DFT results

HfO2 (Pca21, no. 29), Ti substituting for Hf, net spin 0 μB at charge 0 and 1 μB at charge -1
functional: HSE06 + one-dimensional multiphonon theory
remark: depends on where the coupling is taken; such values missed their lab check badly, and real capture can be far faster
electron capture cross-section σn at 300 K via direct multiphonon emission, defect charge q = 0 before capture: 9.2e-18 cm²
electron capture cross-section σn at 150 K via direct multiphonon emission, defect charge q = 0 before capture: 4.1e-18 cm²
electron capture cross-section σn at 450 K via direct multiphonon emission, defect charge q = 0 before capture: 2.7e-17 cm²
nonradiative electron capture coefficient at 300 K, direct multiphonon emission, for a center initially in charge state 0: 7.8e-11 cm³/s
thermal activation energy of σn near 300 K, electron capture at q = 0: 0.06 eV

β-Si3N4 (P63/m, no. 176), Ir interstitial defect, net spin 1 μB at charge -2 and 0 μB at charge -3, in a metastable form at charge -2
functional: r2SCAN + one-dimensional multiphonon theory with HSE06 coupling
remark: one charge is never the lowest (negative U); the carrier changes its orbital on the way; the repulsion is overstated; depends on where the coupling is taken; such values missed their lab check badly, and real capture can be far faster
electron capture cross-section σn at 300 K via direct multiphonon emission, defect charge q = -2 before capture: 4.4e-22 cm²